{"formula": "CdMnO2", "sg": "C2/m", "case": "neutral Cd-on-Mn antisite, 32-atom cell", "xc": "LDA", "net spin magnetic moment per cell [μB]": 4.981, "largest single-site spin moment (m_max) [μB]": 4.607}
{"formula": "MgZn₅O₆", "sg": "Cm", "case": "neutral V_Zn (site 4 of 5), supercell of 24 atoms", "xc": "PBE", "net spin magnetic moment per cell [μB]": 1.968, "largest single-site spin moment (m_max) [μB]": 0.335}
{"formula": "SrPbTi₂O₆", "sg": "Pmm2", "case": "N_O (site 4 of 4), dopant: N, 8.33%", "xc": "PBE", "net spin magnetic moment per cell [μB]": 1, "largest single-site spin moment (m_max) [μB]": 0.530}
{"formula": "MoCrS4", "sg": "P-6m2", "case": "neutral S vacancy (next to 3 Cr), 24-atom cell", "xc": "LDA", "remark": "doubtful", "net spin magnetic moment per cell [μB]": 4, "largest single-site spin moment (m_max) [μB]": 1.832}
{"formula": "NaCrO2", "sg": "C2/m", "case": "Sr substituting for Na, 1 in 8", "xc": "SCAN", "net spin magnetic moment per cell [μB]": 0.999, "largest single-site spin moment (m_max) [μB]": 2.912}
{"formula": "BiSbSeTe₂", "case": "Zn_Sb in a sheet, dopant: Zn, 14.3%", "xc": "HSE06", "remark": "doubtful", "net spin magnetic moment per cell [μB]": 1}
{"formula": "SrCaW₂O₈", "sg": "I4̄", "case": "Ta_W (site 1 of 2), 1 out of 4", "xc": "PBE", "net spin magnetic moment per cell [μB]": 1, "largest single-site spin moment (m_max) [μB]": 0.155}
{"formula": "PbGe₂SiO₈", "sg": "C2", "case": "N_O (site 4 of 4), dopant: N, 6.25%", "xc": "RPBE", "net spin magnetic moment per cell [μB]": 1.001, "largest single-site spin moment (m_max) [μB]": 0.643}
{"formula": "GeSb₂STe₃", "case": "neutral Sb_S in a sheet, supercell of 28 atoms", "xc": "HSE06", "remark": "doubtful", "net spin magnetic moment per cell [μB]": 0.988}
{"formula": "ordered AlP₀.₇₅As₀.₂₅", "sg": "Amm2", "case": "Hg_Al (next to 1 As and 3 P), 1 out of 16", "xc": "B3LYP", "remark": "doubtful", "net spin magnetic moment per cell [μB]": 0.003, "largest single-site spin moment (m_max) [μB]": 0.001}
{"formula": "Y₂ScInN₄", "sg": "R3m", "case": "C_N (next to 3 In and 3 Y), dopant: C, 6.25%", "xc": "PBE", "remark": "doubtful", "net spin magnetic moment per cell [μB]": 0.000, "largest single-site spin moment (m_max) [μB]": 0.000}
{"formula": "PbSi₅C₆", "sg": "P3m1", "case": "Al_Si (site 3 of 5), 1 out of 15", "xc": "PBE", "remark": "doubtful", "net spin magnetic moment per cell [μB]": 0.268, "largest single-site spin moment (m_max) [μB]": 0.037}
{"formula": "ordered W₀.₇₅Mo₀.₂₅S₂", "sg": "Pmm2", "case": "neutral Mo_S (site 3 of 4), supercell of 24 atoms", "xc": "PBE", "net spin magnetic moment per cell [μB]": 2, "largest single-site spin moment (m_max) [μB]": 2.100}
{"formula": "ordered Hf₀.₅Zr₀.₅N", "sg": "P4/mmm", "case": "vanadium atom occupying a Hf lattice site, 1 out of 8", "xc": "PBE", "remark": "doubtful", "net spin magnetic moment per cell [μB]": 1.456, "largest single-site spin moment (m_max) [μB]": 1.430}
{"formula": "B2 CoFe", "sg": "Pm3̄m", "case": "Pd_Co, dopant: Pd, 25%", "xc": "revPBE", "net spin magnetic moment per cell [μB]": 17.52, "largest single-site spin moment (m_max) [μB]": 3.021}
{"formula": "Ga₃Al₂PAs₄", "sg": "R3m", "case": "S_As (site 4 of 4), dopant: S, 25%", "xc": "r2SCAN+D4", "remark": "doubtful", "net spin magnetic moment per cell [μB]": 0.079, "largest single-site spin moment (m_max) [μB]": 0.029}